Computed values

## amorphous Si86La14 oxynitride with 81% N
r2SCAN results
remark: a learned potential made the glass
zero-frequency dielectric constant: 11.5